Computed values

Within r²SCAN, orthorhombic CaLaPdZn (Amm2, #38) is found to have a bulk modulus of 48 GPa. Within r²SCAN, Sc2MnFe3 (P63/mmc) is found to have an electrons per atom (filled shells, Sc 3d) of 2.0, a band centre from the Fermi level (filled shells, Sc 3d) of -1.71 eV, an electrons per atom (filled shells, Mn 3d) of 5.7, a band centre from the Fermi level (filled shells, Mn 3d) of -2.68 eV, an electrons per atom (filled shells, Fe 3d) of 6.8 and a band centre from the Fermi level (filled shells, Fe 3d) of -2.28 eV.